Calculated properties

crystal & space group & case & theory & remark & result \\
\hline
Ir & Fm-3m & free-standing 4.04 nm thick (100) film, 21 atomic layers & RPBE on rescaled r²SCAN geometries & not checked against measurements & E − E$_{bulk}$ per atom at 0 K 0.118 eV atom⁻¹; energy relative to bulk, normalised to the nominal surface area (T = 0 K) 2.62 J/m² \\
zirconium mononitride & Fm$\bar{3}$m & freestanding 0.46-nm-thick (100)-oriented thin film, 2 atomic layers & r²SCAN & not checked against measurements & E − E$_{bulk}$ per atom at 0 K 0.520 eV atom⁻¹; energy relative to bulk, normalised to the nominal surface area (T = 0 K) 1.59 J/m² \\
dinickel silicide & Pnma & freestanding 0.35-nm-thick (001)-oriented thin film, 6 atomic layers, both faces Ni-terminated and cut 0.64 Å above the next Si layer & r²SCAN & not checked against measurements & E − E$_{bulk}$ per atom at 0 K 0.839 eV atom⁻¹; energy relative to bulk, normalised to the nominal surface area (T = 0 K) 2.21 J/m² \\
nickel disilicide & Fm$\bar{3}$m & isolated [100] nanowire with a diameter of 1.21 nm, made, 48 atoms per repeat, as Ni16Si32 & r²SCAN & not checked against measurements & E − E$_{bulk}$ per atom at 0 K 0.407 eV atom⁻¹; energy relative to bulk, normalised to the nominal surface area (T = 0 K) 1.52 J/m² \\
nickel monoaluminide & Pm$\bar{3}$m & freestanding 1.86-nm-thick (100)-oriented thin film, 13 atomic layers, both faces Al-terminated & r²SCAN & not checked against measurements & energy per atom relative to the bulk crystal at 0 K (excess atoms referenced to Al metal) 0.117 eV atom⁻¹; surface energy per nominal area at 0 K (excess atoms referenced to Al metal) 1.49 J/m² \\
cobalt metal & P6$_{3}$/mmc & freestanding 1.78-nm-thick (0001)-oriented thin film, 9 atomic layers & PBEsol & not checked against measurements & E − E$_{bulk}$ per atom at 0 K 0.183 eV atom⁻¹; energy relative to bulk, normalised to the nominal surface area (T = 0 K) 2.53 J/m² \\
NiSi & Pnma & free-standing 3.06 nm thick (001) film, 44 atomic layers, both faces Si-terminated and cut 0.59 Å above the next Ni layer & r²SCAN & not checked against measurements & E − E$_{bulk}$ per atom at 0 K 0.100 eV atom⁻¹; energy relative to bulk, normalised to the nominal surface area (T = 0 K) 2.05 J/m² \\
PtAl intermetallic & P2$_{1}$3 & isolated [100] nanowire with a diameter of 1.58 nm, made, 66 atoms per repeat, as Al33Pt33 & RPBE on rescaled r²SCAN geometries & not checked against measurements & E − E$_{bulk}$ per atom at 0 K 0.348 eV atom⁻¹; energy relative to bulk, normalised to the nominal surface area (T = 0 K) 1.48 J/m² \\
ruthenium monosilicide & Pm$\bar{3}$m & freestanding 1.09-nm-thick (111)-oriented thin film, 13 atomic layers, both faces Si-terminated & RPBE on rescaled r²SCAN geometries & not checked against measurements & formation energy per atom relative to the bulk compound at 0 K (chemical potential of excess atoms taken from silicon in the diamond structure) 0.188 eV atom⁻¹; excess energy normalized by nominal surface area (T = 0 K, extra atoms referred to diamond-phase Si) 1.30 J/m² \\
titanium monosilicide & Pnma & freestanding 0.5-nm-thick (001)-oriented thin film, 8 atomic layers, both faces Si/Ti-terminated and cut 1.13 Å above the next Si/Ti layer & RPBE on rescaled r²SCAN geometries & not checked against measurements & E − E$_{bulk}$ per atom at 0 K 0.630 eV atom⁻¹; energy relative to bulk, normalised to the nominal surface area (T = 0 K) 1.67 J/m² \\
IrAl intermetallic & Pm$\bar{3}$m & freestanding 0.43-nm-thick (111)-oriented thin film, 5 atomic layers, both faces Al-terminated & RPBE on rescaled r²SCAN geometries & not checked against measurements & energy per atom relative to the bulk crystal at 0 K (excess atoms referenced to Al metal) 0.561 eV atom⁻¹; surface energy per nominal area at 0 K (excess atoms referenced to Al metal) 1.41 J/m² \\
RuAl & Pm-3m & free-standing 0.63 nm thick (110) film, 3 atomic layers & PBEsol on rescaled r²SCAN geometries & not checked against measurements & E − E$_{bulk}$ per atom at 0 K 0.657 eV atom⁻¹; energy relative to bulk, normalised to the nominal surface area (T = 0 K) 2.52 J/m² \\
copper & Fm$\bar{3}$m & freestanding 1.24-nm-thick (111)-oriented thin film, 6 atomic layers & RPBE on rescaled r²SCAN geometries & not checked against measurements & E − E$_{bulk}$ per atom at 0 K 0.133 eV atom⁻¹; energy relative to bulk, normalised to the nominal surface area (T = 0 K) 1.09 J/m² \\
RhSi & P213 & free-standing 0.75 nm diameter [111] nanowire, 28 atoms per repeat, as Rh14Si14 & PBEsol on rescaled r²SCAN geometries & not checked against measurements; partly reconstructed from the ideal cut & E − E$_{bulk}$ per atom at 0 K 0.987 eV atom⁻¹; energy relative to bulk, normalised to the nominal surface area (T = 0 K) 2.32 J/m² \\
gold & Fm$\bar{3}$m & isolated [111] nanowire with a diameter of 1.31 nm, made, 55 atoms per repeat & RPBE on rescaled r²SCAN geometries & not checked against measurements & E − E$_{bulk}$ per atom at 0 K 0.232 eV atom⁻¹; energy relative to bulk, normalised to the nominal surface area (T = 0 K) 0.67 J/m² \\
titanium mononitride & Fm$\bar{3}$m & freestanding 2.96-nm-thick (100)-oriented thin film, 14 atomic layers & RPBE on rescaled r²SCAN geometries & not checked against measurements & E − E$_{bulk}$ per atom at 0 K 0.041 eV atom⁻¹; energy relative to bulk, normalised to the nominal surface area (T = 0 K) 1.01 J/m² \\